DFT results

compound & symmetry & system & method & remark & result \\
\hline
BiSbSe3 & Pmn21 & sheet, 3 layers & HSE06+D3(BJ) & - & electron effective mass m* 0.24 m0 \\
Al₃Co₂PtZr₃ & P6̄2m & - & HSE06 & - & near-Fermi-level density of states (DOS, window half-width ≈ 0.2 eV) 0.411 states/eV per atom \\
V2NbTa2C5 & I4/mmm & (110) surface, 8.7 Å film & PBEsol & - & near-Fermi-level density of states (DOS, window half-width ≈ 0.2 eV) 0.519 states/eV per atom \\
AlAs₃Ga₄Sb₂(112̄0) surface & R3m & film thickness 6.2 Å & r²SCAN & - & surface energy γ 0.64 J/m^2 \\
CoRhTa₂ & Pmmm & - & PBEsol & - & near-Fermi-level density of states (DOS, window half-width ≈ 0.4 eV) 0.902 states/eV per atom; G_VRH 54.27 GPa; VRH Young's modulus 151.9 GPa; Poisson's ratio (Voigt–Reuss–Hill average) 0.399; longitudinal sound velocity vl (polycrystalline) 4.656 km s⁻¹; vt (polycrystal) 1.906 km s⁻¹ \\
Hf₂S₅Te₃Zr₂ & P1 & neutral point defect Te_S (site 4 of 5), 24-atom simulation cell, with respect to the elemental phases & r2SCAN+rVV10+SOC & doubtful: it includes the strain energy of another functional's geometry & ΔEf 1.43 eV \\
RbK7H2Cl2Br4 & Cm & - & LDA & doubtful: it includes the strain energy of another functional's geometry & energy relative to the composition-weighted average of K₄HClBr₂ and Rb₄HClBr₂ in their P2/m forms 3.507 meV per atom \\
FePt₅Zn₄ & P4/mmm & - & r²SCAN & - & volume per atom 14.1 Å3/atom \\
Pb2Sn3HgTe6 & P-1 & Sb substituting for Pb, 1 in 6 & PBEsol & - & near-Fermi-level density of states (DOS, window half-width ≈ 0.4 eV) 0.266 states/eV per atom \\
Au5Ag4Zn & P4/mmm & - & SevenNet-0 (machine-learned potential) & - & single-crystal elastic constant C44 11.77 GPa; Poisson's ratio (Voigt–Reuss–Hill average) 0.456; longitudinal sound velocity vl (polycrystalline) 2.921 km s⁻¹; vt (polycrystal) 0.835 km s⁻¹; Debye temperature from elastic wave velocities 108.8 K \\
MgPd₄Sc₂Sn(112̄0) surface & R3̄m & film thickness 9.1 Å & PBEsol & - & near-Fermi-level density of states (DOS, window half-width ≈ 0.2 eV) 0.512 states/eV per atom \\
NbSi₂Zr₂ & P4/mbm & - & PBEsol & - & formation energy per atom -0.93 eV per atom \\